DFT results

Q: What does PBE give for lime (CaO) (uniaxial ε_[001] = +3%, ε_⊥ = 0)?
A: The strain-induced change in total energy is 7.041 meV atom⁻¹ and the σ (uniaxial, tension positive) is 4.911 GPa.

Q: What does PET-OMAD-S (machine-learned potential) give for B2NP (P3m1) (+1.6% uniaxial strain along [1-100])?
A: The strain-induced change in total energy is 2.392 meV atom⁻¹ and the σ (uniaxial, tension positive) is 5.168 GPa.

Task: estimate the PET-OMat-S (machine-learned potential) result for sphalerite ZnSe (uniaxially strained by -0.8% along [001]).
Answer: strain-induced change in total energy 0.213 meV atom⁻¹ and σ (uniaxial, tension positive) -0.363 GPa

Q: What does PBE give for ordered Ge0.25Si0.75 (P-4m2) (+2.4% (110) biaxial strain)?
A: The strain-induced change in total energy is 11.29 meV atom⁻¹ and the half-trace of the in-plane stress tensor (compression negative) is 3.440 GPa.

Q: What does GFN1-xTB (tight binding) give for 2H-SiC (P6_3mc) (+1% equibiaxial strain in (10-10), other strain components zero)?
A: The strain-induced change in total energy is 3.513 meV atom⁻¹ and the half-trace of the in-plane stress tensor (compression negative) is 4.904 GPa.

Q: What does PET-OMAD-S (machine-learned potential) give for zinc-blende GaAs (F-43m) (+2.4% uniaxial strain along [110])?
A: The strain-induced change in total energy is 3.836 meV atom⁻¹ and the σ (uniaxial, tension positive) is 2.211 GPa.

Task: estimate the PET-OMAD-S (machine-learned potential) result for H-phase Ti2AlN (-1.2% (0001) biaxial strain).
Answer: strain-induced change in total energy 3.486 meV atom⁻¹ and half-trace of the in-plane stress tensor (compression negative) -3.682 GPa

Q: What does PET-MAD-S 1.6+D3(BJ) (machine-learned potential) give for 2H-SnS2 (P-3m1) (+1% biaxial strain in the (0001) plane)?
A: The strain-induced change in total energy is 2.335 meV atom⁻¹ and the half-trace of the in-plane stress tensor (compression negative) is 1.610 GPa.

Task: estimate the PBEsol result for A15 Nb3Sn (Pm-3n) (+1% biaxial strain in the (001) plane) (remark: doubtful).
Answer: strain-induced change in total energy -0.234 meV atom⁻¹

Q: What does optB86b-vdW give for B2NAs (P-4m2) (+2% equibiaxial strain in (001), other strain components zero)?
A: The strain-induced change in total energy is 10.63 meV atom⁻¹ and the half-trace of the in-plane stress tensor (compression negative) is 8.634 GPa.

Q: What does PET-OMat-S (machine-learned potential) give for infinite-layer CaCuO2 (+2% (100) biaxial strain)?
A: The strain-induced change in total energy is 5.806 meV atom⁻¹ and the half-trace of the in-plane stress tensor (compression negative) is 3.650 GPa.

Q: What does PET-OMat-S+D3(BJ) (machine-learned potential) give for HfSiC2 (P-4m2) (-1% uniaxial strain along [100])?
A: The strain-induced change in total energy is 1.009 meV atom⁻¹ and the σ (uniaxial, tension positive) is -2.615 GPa.

Task: estimate the rigid-ion Morse (force field) result for TiSiO4 (I-4m2) (uniaxially strained by -1.2% along [110]).
Answer: strain-induced change in total energy 1.294 meV atom⁻¹ and σ (uniaxial, tension positive) -3.395 GPa

Q: What does GFN1-xTB (tight binding) give for InAl2PAs2 (I-4m2) (+0.75% (001) biaxial strain)?
A: The strain-induced change in total energy is 0.515 meV atom⁻¹ and the half-trace of the in-plane stress tensor (compression negative) is 0.473 GPa.

Task: estimate the LDA result for ordered Si0.5Sn0.5 (P6_3mc) (+2.25% (0001) biaxial strain).
Answer: strain-induced change in total energy 12.47 meV atom⁻¹ and half-trace of the in-plane stress tensor (compression negative) 3.211 GPa

Q: What does MS2 give for rock-salt BaSe (-1.5% (001) biaxial strain)?
A: The strain-induced change in total energy is 5.439 meV atom⁻¹ and the half-trace of the in-plane stress tensor (compression negative) is -1.632 GPa.